gas-phase dissociative electron attachment e⁻ + MoMe2 → MoMe + CH3⁻ by r2SCAN-D4//ωB97X-D3(BJ) (remark: not checked against measurements) → 0 K thermochemical threshold energy 2.33 eV
gas-phase reaction e + SnH3(CF3) → CF3⁺ + SnH3 + 2e by B2GP-PLYP-D3(BJ)//ωB97X-D3(BJ) (remark: not checked against measurements) → 0 K thermochemical threshold energy 11.88 eV